Computed values

cyclo[CH(CH3)CH2N(CH3)2SiO]* → SiN(CH2CH(CH3)(O))(CH3)2* over the (111)-oriented Ni surface
functional: RPBE//rev-vdW-DF2
forward activation barrier from the adsorbed reactant: 1.71 eV

Cu (space group Fm-3m, cubic), Pt impurity on the (111) surface, surface: unreconstructed (557), step type: A, terrace width: 12.4 Å, step length per Pt: 7.6 Å, substitution site: mid-terrace Cu (top layer)
functional: DFT (PBEsol)
height relative to the unrelaxed terrace: 0.01 angstrom
minimum Pt-Cu distance: 2.54 angstrom

N_O in amorphous Ga-Zn oxide (Ga:Zn = 1:1), O site, d(Ga–O) = 1.86, 1.87 Å and d(Zn–O) = 1.93 Å in the defect-free cell
functional: HISS
remark: a learned potential made the glass; not checked against measurements, and a related check on crystals missed; a single hole may be bound too weakly; one site in one model
correlation energy U including structural relaxation: 1.19 eV

hydroxylated m-HfO2(001) at a bridging OH coverage of 7.6 nm⁻², Hf atom (in C7H12HfNO; bonded to O, N and 5 C, and to 3 O of the surface) of the adsorbed product of the step O-Hf(C5H5)(NMe2)2* + H2O → O-Hf(C5H5)(NMe2)(OH)* + HNMe2 (earlier: HfCp(NMe2)3 binds at O-H and loses NMe2 as HNMe2), 0.95 nm⁻² coverage
functional: r2SCAN+rVV10
remark: the product may have lower forms
bond distance R(Hf–O): 2.15 angstrom
bond distance R(Hf–N): 2.40 angstrom
d_min(Hf–C): 2.52 angstrom
max. Hf-C bond distance: 2.58 angstrom
minimum Hf–O bond distance to the substrate: 2.04 angstrom
distance from Hf to the farthest surface O atom bonded to it: 2.17 angstrom

HfZrO4 (space group Pc), La on Zr's site, net spin 2 μB at charge +1 and 1 μB at charge 0
functional: HSE06 hybrid DFT
remark: the same atoms are lower as another defect; the host also self-traps holes; from an extrapolated curve; such barriers missed their lab check, and real ones can be far lower
classical hole-capture energy barrier from the crossing of the configuration-coordinate curves, initial charge 0: 0.07 eV
Marcus activation energy for hole capture by the defect in charge state 0: 0.09 eV

H2O2 adsorbed on bare hexagonal La2O3(0001), associative (non-dissociative) adsorption at 0.83 nm⁻²
functional: r2SCAN+rVV10
remark: at best metastable, as a reacted form is lower in r2SCAN+rVV10
surface deformation energy: 0.15 eV
adsorbate distortion energy: 0.13 eV
interaction energy of the deformed adsorbate and surface: -1.30 eV
E_c^nl contribution to E_ads: -0.18 eV
ΔZPE of adsorption: 0.05 eV
maximum harmonic frequency of the adsorbate: 2854 cm-1

As2Se3 glass, reaction As-As + H2 → As-H + H-As of one molecule with one As-As bond, minimum over the sampled bonds of this type
functional: PBE0-D3(BJ) on r2SCAN+rVV10 geometries
remark: the same calculation in r2SCAN+rVV10 missed its lab check on reaction energies; a learned potential made the glass
net reaction energy E_rxn (reference: molecule in vacuum and empty glass matrix, negative values favorable): 0.12 eV

dissociation of SiH2I2* into SiH2I* and I* on the Si-terminated TaSi2(10-12) surface precovered with 11.8 Si atoms/nm², periodic surface cell of 1.53 square nanometres
functional: optB88-vdW//rev-vdW-DF2
remark: the same calculation in rev-vdW-DF2 missed its lab check on clean surfaces' barriers
forward activation barrier from the adsorbed reactant: 0.39 eV
reverse reaction barrier with respect to separately adsorbed products: 1.55 eV
E_TS − E(gas-phase reactant): -0.43 eV